{"formula": "Cr2 O6 Sr3", "sg": "I4/mmm", "xc": "derived from the RPA on the spins' coupling (on r²SCAN+U's orbitals)", "remark": "too small to rank the orders", "RPA energy of the ferromagnetic state relative to the most stable antiparallel order [meV per magnetic atom]": 1}